Calculated properties

monoclinic B1 Ga2 In1 N4 (Pm) | SevenNet-l3i5 (machine-learned potential) | volume: 11.2 Å³ per atom
tetragonal Co1 In2 Ni1 (P4/mmm), ε_biax = +2% in the (100) plane, all other strains zero | LDA | total magnetic moment per atom: 0.11 μB per atom